Computed values

Calculations on bismuth diffusion via vacancies in Ta2C (P-3m1) (substitutional on the Ta site, paired with V_Ta) with optB86b-vdW on r2SCAN geometries (remark: not checked against measurements; activation energies built on it missed their lab check) yield a migration barrier (within the (001) plane) of 5.36 eV, a upper bound on the migration barrier (in all three dimensions) of 7.50 eV and a top of the highest hop in which the guest moves (above the lowest guest-vacancy pair) of 5.36 eV.